Within r²SCAN+U, ScWO4 (space group P-1) is found to have an atomic volume of 11.6 Å³ per atom. Within r²SCAN+rVV10, the (211) face of SnHgAg2Te4 (space group I-42m, tetragonal) is found to have a surface energy per unit area of 0.40 J/m². Within r2SCAN meta-GGA, IrCo (space group P-6m2, hexagonal) is found to have a crystal density of 16.19 g/cm3, an energy above the convex hull of competing phases of 11 meV per atom, a crystal binding energy relative to isolated atoms of 5.89 eV per atom and a density of states at the Fermi level of 0.72 per eV per atom. Within r2SCAN meta-GGA, PdCuS2 (space group P42/mmc, tetragonal) is found to have a crystal density of 5.37 g/cm3, an energy above the convex hull of competing phases of 31 meV per atom, a crystal binding energy relative to isolated atoms of 3.82 eV per atom and a density of states at the Fermi level of 0.52 per eV per atom. AuSc2 (space group Pnma, orthorhombic) was studied in r2SCAN meta-GGA, where its atomic volume equals 21.3 Å³ per atom. Cu9NaSi3 (space group C2/m, monoclinic) was studied in r2SCAN meta-GGA, where its magnetic moment per atom equals 0.00 Bohr magnetons per atom. PbTe8Se7O32 (space group P1) was studied in r²SCANh, where its atomic volume equals 16.1 Å³ per atom. Within r2SCAN meta-GGA, the (100) face of InPr2Ge2 (space group P4/mbm, tetragonal) is found to have a surface energy per unit area of 0.86 J/m².